Simulation summary

Within r2SCAN, a Ga atom (bonded to 5 O; 3.37 Å from the defect) at an O vacancy (charge +2; the missing O was bonded to 2 In and 1 Zn; nearest metals Zn at 2.1 Å, In at 2.2 Å, In at 2.4 Å, Ga at 3.1 Å and Ga at 3.4 Å) in InGaZnO₄ in the amorphous phase (remark: such values missed their lab check; a learned potential made the glass; the sign means little, as η is near 1) is found to have a quadrupole coupling C_Q of ⁷¹Ga of -10.3 MHz and a field-gradient asymmetry η of 0.99. Within LAK on r2SCAN geometries, a Ga atom (bonded to 4 O and 1 H; to 4 O without the defect; 1.76 Å from the defect) at an O vacancy holding one H (charge -1; as H on metal; the missing O was bonded to 1 In, 1 Ga and 2 Zn; nearest metals Zn at 1.6 Å, In at 2.0 Å, In at 2.2 Å, Zn at 2.3 Å and Ga at 3.0 Å) in amorphous InGaZnO_x (In/Ga/Zn molar ratio 4/2/3) (remark: such values missed their lab check; a learned potential made the glass; it may ionize in a larger cell; metals trap two of the electrons, and in HSE06 such forms are almost never as stable as charge +1) is found to have a quadrupole coupling C_Q of ⁷¹Ga of 9.9 MHz. A Ga atom (bonded to 4 O; 2.82 Å from the defect) at interstitial H (charge +1; as a hydroxyl; nearest metals Ga at 2.4 Å, Ga at 2.5 Å, In at 2.7 Å, Ga at 2.8 Å and Ga at 3.0 Å) in amorphous In-Ga oxide (In:Ga = 1:5) was studied in HSE06 on r2SCAN geometries (remark: such values missed their lab check; a learned potential made the glass), where its quadrupole coupling C_Q of ⁷¹Ga equals 20.4 MHz. A Ga atom (bonded to 4 O; 2.80 Å from the defect) at interstitial H (charge +1; as a hydroxyl; nearest metals Ga at 2.3 Å, Ga at 2.6 Å, Ga at 2.7 Å, Ga at 2.8 Å and Ga at 2.9 Å) in amorphous Ga2O3 was studied in r2SCAN (remark: such values missed their lab check; a learned potential made the glass; includes a lasting rearrangement of the glass), where its quadrupole coupling C_Q of ⁷¹Ga equals -21.7 MHz and its field-gradient asymmetry η equals 0.50. A Ga atom (bonded to 4 O; 3.37 Å from the defect) at interstitial H (charge +1; as a hydroxyl; nearest metals Zn at 2.4 Å, In at 2.6 Å, In at 2.6 Å, Ga at 2.9 Å and Ga at 3.0 Å) in amorphous InGaZnO_x (In/Ga/Zn molar ratio 1/2/1) was studied in HSE06 on r2SCAN geometries (remark: such values missed their lab check; a learned potential made the glass; the sign means little, as η is near 1), where its quadrupole coupling C_Q of ⁷¹Ga equals 13.3 MHz. Within r2SCAN, a Ga atom (bonded to 4 O; 3.93 Å from the defect) at an O vacancy (charge +2; the missing O was bonded to 4 In; nearest metals In at 2.1 Å, In at 2.2 Å, In at 2.6 Å, In at 2.9 Å and In at 3.5 Å) in amorphous InGaZnO_x (In/Ga/Zn molar ratio 2/1/1) (remark: such values missed their lab check; a learned potential made the glass) is found to have a quadrupole coupling C_Q of ⁷¹Ga of -6.3 MHz and a field-gradient asymmetry η of 0.69. Within HSE06 on r2SCAN geometries, a Ga atom (bonded to 4 O at 1.79 to 1.89 Å) in amorphous InGaZnO_x (In/Ga/Zn molar ratio 1/3/6) (no defects, quench #3) (remark: such values missed their lab check; a learned potential made the glass) is found to have a quadrupole coupling C_Q of ⁷¹Ga of -16.4 MHz. Within LAK on r2SCAN geometries, a Ga atom (bonded to 4 O at 1.85 to 1.89 Å) in amorphous InGaZnO_x (In/Ga/Zn molar ratio 3/1/1) (no defects, quench #4) (remark: such values missed their lab check; a learned potential made the glass) is found to have a quadrupole coupling C_Q of ⁷¹Ga of 27.7 MHz. A Ga atom (bonded to 5 O; 3.75 Å from the defect) at an O vacancy (charge +2; the missing O was bonded to 2 In and 1 Ga; nearest metals Ga at 2.1 Å, In at 2.4 Å, In at 2.7 Å, Ga at 3.0 Å and Ga at 3.4 Å) in a-InGaO (In:Ga = 1:2) was studied in HSE06 on r2SCAN geometries (remark: such values missed their lab check; a learned potential made the glass), where its quadrupole coupling C_Q of ⁷¹Ga equals 23.7 MHz. Within r2SCAN, a Ga atom (bonded to 4 O; 3.98 Å from the defect) at an O vacancy holding one H (charge +1; as H on metal; the missing O was bonded to 1 Ga and 3 Zn; nearest metals Ga at 1.7 Å, Zn at 2.1 Å, Zn at 2.1 Å, Zn at 2.3 Å and Ga at 3.0 Å) in amorphous InGaZnO_x (In/Ga/Zn molar ratio 1/3/2) (remark: such values missed their lab check; a learned potential made the glass) is found to have a quadrupole coupling C_Q of ⁷¹Ga of 6.7 MHz and a field-gradient asymmetry η of 0.74. A Ga atom (bonded to 4 O; 3.73 Å from the defect) at an O vacancy (charge +2; the missing O was bonded to 4 In; nearest metals In at 2.1 Å, In at 2.2 Å, In at 2.5 Å, In at 2.7 Å and Ga at 3.7 Å) in a-InGaO (In:Ga = 1:1) was studied in LAK on r2SCAN geometries (remark: such values missed their lab check; a learned potential made the glass), where its quadrupole coupling C_Q of ⁷¹Ga equals -6.9 MHz. A Ga atom (bonded to 4 O; 1.84 Å from the defect) at an O vacancy (charge +2; the missing O was bonded to 2 Ga and 2 Zn; nearest metals Ga at 1.8 Å, Zn at 2.3 Å, Zn at 2.6 Å, Ga at 2.6 Å and Zn at 3.0 Å) in a-GaZnO (Ga:Zn = 2:1) was studied in r2SCAN (remark: such values missed their lab check; a learned potential made the glass; includes a lasting rearrangement of the glass), where its quadrupole coupling C_Q of ⁷¹Ga equals -16.7 MHz and its field-gradient asymmetry η equals 0.57. A Ga atom (bonded to 4 O at 1.79 to 1.98 Å) in a-GaZnO (Ga:Zn = 5:1) (no defects, quench #1) was studied in LAK on r2SCAN geometries (remark: such values missed their lab check; a learned potential made the glass), where its quadrupole coupling C_Q of ⁷¹Ga equals 27.0 MHz. Within LAK on r2SCAN geometries, a Ga atom (bonded to 4 O; 2.57 Å from the defect) at interstitial H (charge +1; as a hydroxyl; nearest metals Zn at 2.5 Å, In at 2.5 Å, Ga at 2.6 Å, Zn at 2.7 Å and Zn at 3.0 Å) in amorphous In-Ga-Zn oxide (In:Ga:Zn = 5:1:6) (remark: such values missed their lab check; a learned potential made the glass; includes a lasting rearrangement of the glass) is found to have a quadrupole coupling C_Q of ⁷¹Ga of -19.6 MHz. Within HSE06 on r2SCAN geometries, a Ga atom (bonded to 4 O; 3.01 Å from the defect) at an O vacancy holding two H (charge 0; as two H on metals; the missing O was bonded to 2 Ga and 1 Zn; nearest metals Ga at 1.8 Å, Zn at 1.9 Å, Ga at 2.2 Å, Zn at 3.2 Å and Ga at 3.2 Å) in a-GaZnO (Ga:Zn = 1:1) (remark: such values missed their lab check; a learned potential made the glass) is found to have a quadrupole coupling C_Q of ⁷¹Ga of 15.6 MHz. A Ga atom (bonded to 4 O; 3.53 Å from the defect) at an O vacancy holding two H (charge 0; as two H on metals; the missing O was bonded to 3 Ga; nearest metals Ga at 1.8 Å, Ga at 2.0 Å, Ga at 2.4 Å, Ga at 2.8 Å and Zn at 3.2 Å) in amorphous In-Ga-Zn oxide (In:Ga:Zn = 1:4:1) was studied in r2SCAN (remark: such values missed their lab check; a learned potential made the glass), where its quadrupole coupling C_Q of ⁷¹Ga equals 24.3 MHz and its field-gradient asymmetry η equals 0.61.